First-principles data

compound, case, method, remark, result
gas-phase conversion of Rh(CH₂CHCH₂)(CO)₂ to RhCl(CO)₂ via protonolysis by HCl with release of CH₃CHCH₂, -, CCSD(T)//ωB97X-D3(BJ), "the same calculation in ωB97M-V missed its lab check on activation energies; a lower saddle may exist; its basis overbinds saddles with such heavy atoms, so the barrier is probably too low", H(TS) − H(separated reactants) at 298 K on the singlet (S = 0) surface 69.4 kJ mol⁻¹
the gas-phase reaction Ti(C5Me5)(OMe)3 + HF → Ti(C5Me5)F(OMe)2 + MeOH, -, r²SCAN-D4//PBE0-D3(BJ), not checked against measurements; the reactants first form a complex; the barrier from the reactants' complex may be much higher, "one-step enthalpic barrier at 298 K, measured from the isolated reactants -38.8 kJ mol⁻¹"
the gas-phase reaction MoOF4 + C6H5OH → Mo(OC6H5)(OH)F4, "second reactant: a molecular model of a phenolic hydroxyl; surface modeled: an oxidised carbon mask, or a resist", r²SCAN-D4//ωB97X-D3(BJ) (ωB97X-V for some structures), not checked against measurements, H(TS) − H(separated reactants) at 298 K on the singlet (S = 0) surface 66.7 kJ mol⁻¹
gas-phase reaction Ru(MeCp)(dmpd) + NH3 → Ru(dmpd)(NH2) + MeCpH, "dmpd: 2,4-dimethylpentadienyl", ωB97M-V//PBE0-D3(BJ), not checked against measurements; the saddle lies below the separated products; the barrier from the reactants' complex may be much higher, "one-step enthalpic barrier at 298 K, measured from the isolated reactants 207.0 kJ mol⁻¹; ΔG‡ (298 K, 1 bar), one step, relative to separated reactants 256 kJ mol⁻¹; ΔG‡ (500 K, 1 bar), one step, relative to separated reactants 289 kJ mol⁻¹; ΔG‡ (700 K, 1 bar), one step, relative to separated reactants 322 kJ mol⁻¹"
gas-phase conversion of SiF₄ to SiH₃SiF₃ via silylation by Si₂H₆ with release of SiH₃F, -, PBE0-D3(BJ)//ωB97X-D3(BJ), not checked against measurements, H(TS) − H(separated reactants) at 298 K on the singlet (S = 0) surface 223.0 kJ mol⁻¹
gas-phase reaction SiMe2(NMe2)2 + HF → SiMeF(NMe2)2 + CH4, -, ωB97M-V//PBE0-D3(BJ), not checked against measurements; the barrier from the reactants' complex may be much higher, "one-step enthalpic barrier at 298 K, measured from the isolated reactants 130.6 kJ mol⁻¹; ΔG‡ (298 K, 1 bar), one step, relative to separated reactants 177 kJ mol⁻¹; ΔG‡ (500 K, 1 bar), one step, relative to separated reactants 209 kJ mol⁻¹; ΔG‡ (700 K, 1 bar), one step, relative to separated reactants 240 kJ mol⁻¹"
gas-phase reaction Si(nPr)(OMe)3 + HF → SiF(OMe)3 + C3H8, -, ωB97M-V//PBE0-D3(BJ), not checked against measurements; the barrier from the reactants' complex may be much higher, "one-step enthalpic barrier at 298 K, measured from the isolated reactants 128.6 kJ mol⁻¹; ΔG‡ (298 K, 1 bar), one step, relative to separated reactants 177 kJ mol⁻¹; ΔG‡ (500 K, 1 bar), one step, relative to separated reactants 209 kJ mol⁻¹; ΔG‡ (700 K, 1 bar), one step, relative to separated reactants 240 kJ mol⁻¹"
the gas-phase ligand exchange Ni(CH2CHCH2)Cp + SiH2Cl2 → NiHCp + SiHCl2CH2CHCH2, -, ωB97M-V//ωB97X-D3(BJ), not checked against measurements; the saddle lies below the separated products, ΔH‡(298 K) relative to separated reactants on the triplet surface 71.8 kJ mol⁻¹
gas-phase reaction MoOF4 + Si(OH)(OSiH3)3 → MoO(OSi(OSiH3)3)F3 + HF, second reactant: a molecular model of a lone silanol; surface modeled: silica, PW6B95-D3(BJ)//ωB97X-D3(BJ), not checked against measurements, H(TS) − H(separated reactants) at 298 K on the singlet (S = 0) surface 3.6 kJ mol⁻¹
ligand redistribution ZrCl₄(g) + SiH₂I₂(g) → ZrCl₃I(g) + SiH₂ClI(g), -, ωB97M-V//ωB97X-D3(BJ), not checked against measurements, H(TS) − H(separated reactants) at 298 K on the singlet (S = 0) surface 79.1 kJ mol⁻¹
gas-phase abstraction pathway from AlH(CH₃)₂ + NH₂ to AlH(CH₂)(CH₃) + NH₃, -, CCSD(T)//ωB97X-D3(BJ), the same calculation in ωB97M-V missed its lab check on activation energies, H(TS) − H(separated reactants) at 298 K on the doublet (S = 1/2) surface -32.1 kJ mol⁻¹
gas-phase reaction PdCp(allyl) + H2O → Pd(allyl)(OH) + CpH, -, CCSD(T)//PBE0-D3(BJ), not checked against measurements; the saddle lies below the separated products; the barrier from the reactants' complex may be much higher, "one-step enthalpic barrier at 298 K, measured from the isolated reactants 79.0 kJ mol⁻¹"
gas-phase reaction Be(OEt)2 → BeH(OEt) + MeCHO, -, ωB97M-V//PBE0-D3(BJ), not checked against measurements; the saddle lies below the separated products, one-step enthalpy of the transition state relative to the reactants at 298 K 181.7 kJ mol⁻¹; activation Gibbs energy ΔG‡ at 298 K and 1 bar for a single step 184 kJ mol⁻¹; activation Gibbs energy ΔG‡ at 500 K and 1 bar for a single step 184 kJ mol⁻¹; activation Gibbs energy ΔG‡ at 700 K and 1 bar for a single step 183 kJ mol⁻¹
gas-phase reaction Ru(iPr-amd)2 + H2O → Ru(OH)(iPr-amd) + HiPr-amd, "iPr-amd: N,N'-diisopropylacetamidinato", ωB97M-V//PBE0-D3(BJ), not checked against measurements; the saddle lies below the separated products; the barrier from the reactants' complex may be much higher, "one-step enthalpic barrier at 298 K, measured from the isolated reactants 0.8 kJ mol⁻¹; ΔG‡ (298 K, 1 bar), one step, relative to separated reactants 47 kJ mol⁻¹; ΔG‡ (500 K, 1 bar), one step, relative to separated reactants 80 kJ mol⁻¹; ΔG‡ (700 K, 1 bar), one step, relative to separated reactants 113 kJ mol⁻¹"
ligand redistribution GaF₃(g) + Si₂H₆(g) → GaHF₂(g) + SiH₃SiH₂F(g), -, PW6B95-D3(BJ)//ωB97X-D3(BJ), not checked against measurements, H(TS) − H(separated reactants) at 298 K on the singlet (S = 0) surface 0.1 kJ mol⁻¹
gas-phase reaction Mo(cyclo[CH2CHCHCHCHCHCH])(CO)2 + SiH3NHSiH3 → MoH(cyclo[CH2CHCHCHCHCHCH])(N(SiH3)2)(CO)2, second reactant: a molecular model of an imide bridge; surface modeled: silicon nitride, r²SCAN-D4//ωB97X-D3(BJ), not checked against measurements, H(TS) − H(separated reactants) at 298 K on the singlet (S = 0) surface -18.6 kJ mol⁻¹
gas-phase reaction Si(CH3)3(OCH3) + cyclo[CH2SiH2CH2SiH2] → Si(CH3)3(CH2SiH2CH2SiH2OCH3), second reactant: a molecular model of a carbosilane ring of two Si; surface modeled: a low-k organosilicate, PBE0-D3(BJ)//ωB97X-D3(BJ), not checked against measurements, H(TS) − H(separated reactants) at 298 K on the singlet (S = 0) surface 156.7 kJ mol⁻¹
gas-phase abstraction pathway from RhCl(CO)₂ + CH₃ to Rh(CO)₂ + CH₃Cl, -, r²SCAN-D4//ωB97X-D3(BJ), the same calculation in ωB97M-V missed its lab check on activation energies; the saddle lies below the separated products, H(TS) − H(separated reactants) at 298 K on the doublet (S = 1/2) surface 27.6 kJ mol⁻¹
gas-phase reaction Ca(NEt2)2 → CaH(NEt2) + EtN=CHMe, -, r²SCAN-D4//PBE0-D3(BJ), not checked against measurements; the saddle lies below the separated products, one-step enthalpy of the transition state relative to the reactants at 298 K 84.5 kJ mol⁻¹
gas-phase reaction AsEt3 + HF → AsEt2F + C2H6, -, ωB97M-V//PBE0-D3(BJ), not checked against measurements; the barrier from the reactants' complex may be much higher, "one-step enthalpic barrier at 298 K, measured from the isolated reactants 194.5 kJ mol⁻¹; ΔG‡ (298 K, 1 bar), one step, relative to separated reactants 236 kJ mol⁻¹; ΔG‡ (500 K, 1 bar), one step, relative to separated reactants 264 kJ mol⁻¹; ΔG‡ (700 K, 1 bar), one step, relative to separated reactants 292 kJ mol⁻¹"
gas-phase reaction Ta(NEtMe)5 + H2S → Ta(NEtMe)4(SH) + HNEtMe, -, r²SCAN-D4//PBE0-D3(BJ), not checked against measurements; the barrier from the reactants' complex may be much higher, "one-step enthalpic barrier at 298 K, measured from the isolated reactants 10.4 kJ mol⁻¹"
gas-phase reaction C6H5NH2 + SiH(NH2)3 → H2 + Si(NH2)3(NHC6H5), second reactant: a molecular model of a hydride on nitride; surface modeled: silicon nitride, ωB97M-V//ωB97X-D3(BJ), not checked against measurements, H(TS) − H(separated reactants) at 298 K on the singlet (S = 0) surface 135.8 kJ mol⁻¹
gas-phase reaction HN(CH3)2 + SiF(OSiH3)3 → HF + Si(OSiH3)3(N(CH3)2), second reactant: a molecular model of a fluoride; surface modeled: silica, PW6B95-D3(BJ)//ωB97X-D3(BJ), not checked against measurements; the saddle lies below the separated products, H(TS) − H(separated reactants) at 298 K on the singlet (S = 0) surface 57.3 kJ mol⁻¹
homogeneous gas reaction WO₂Cl₂ + H₂ → WH(O)(OH)Cl₂ (addition route), -, PBE0-D3(BJ)//ωB97X-D3(BJ), not checked against measurements, H(TS) − H(separated reactants) at 298 K on the singlet (S = 0) surface 139.1 kJ mol⁻¹